First-principles data

rhombohedral TaBiS2 (R-3m)
functional: SCAN
density of states within about 0.2 eV of the Fermi level: 0.575 states/eV per atom
mean Fermi velocity: 4.649 10⁵ m/s

trigonal MoWSeTe3 (P3m1), under 1 GPa
functional: rev-vdW-DF2
remark: without LO-TO splitting
top optical phonon: 310 cm⁻¹

Ba3NiP2O (P4/mmm)
functional: DFT (PBE)
volume: 29.7 Å³ per atom

tetragonal In2PAs (P-4m2), under +1.5% shear between [110] and [001]
functional: DFT (PBEsol)
remark: doubtful: the gap is so narrow that the bands may be crossed or inverted
calculated smallest direct gap: 0.027 eV

Mo2ZrO8, free-standing 2D crystal
functional: GLLB-SC
remark: doubtful
hole mass (harmonic mean over directions): 7.978 m_e

TaNbP2 (P-6)
functional: RPBE
volume: 18.6 Å³ per atom

hexagonal MoWN2 (P63/mmc)
functional: DFT (PBEsol)
density of states within about 0.2 eV of the Fermi level: 0.353 states/eV per atom

tetragonal Ru2TaTi (P4/mmm)
functional: AM05
energy of formation: -0.52 eV per atom

L12 AuPd3, biaxial ε∥ = +1%, (110) plane
functional: PW91
density of states within about 0.2 eV of the Fermi level: 1.327 states/eV per atom

MoS2, free-standing 2D crystal
functional: DFT (PBE)
calculated band gap: 1.84 eV

Mg2MnGaO5 (Ima2)
functional: DFT (r2SCAN)
net moment: 0.00 μB per atom

L12 Ru3Nb
functional: DFT (PBEsol)
density of states within about 0.2 eV of the Fermi level: 1.090 states/eV per atom
mean Fermi velocity: 4.977 10⁵ m/s
shear modulus (Hill average): 142.5 GPa
Young's modulus (Hill average): 368.7 GPa
elastic constant C11: 423.9 GPa
elastic constant C12: 234.6 GPa